We ran r2SCAN ΔSCF on r2SCAN+rVV10 geometries on a Cl atom (in Cl4Si2; bonded to Si; one of 4 alike) of reacted Si2Cl6 (split into Cl4Si2 (on O) and 2 × Cl (on Hf)) on hydroxylated monoclinic HfO2(-111), with 2.3 terminal OH, 2.3 bridging OH and 2.3 H2O per nm² (coverage 0.76 per nm²) (remark: not checked against measurements; other products may be lower) and found that its E_B(Cl 2p3/2) − E_B(Cl 2p3/2, Cl bonded to Si in Si₂Cl₆ gas) is -1.95 eV, its Cl 2p3/2 binding-energy shift excluding final-state relaxation, relative to Cl bound to Si in gaseous Si₂Cl₆ is -1.01 eV and its Cl 2p3/2 core-level shift minus its initial-state part, relative to Cl bonded to Si in gas-phase Si₂Cl₆ is -0.94 eV.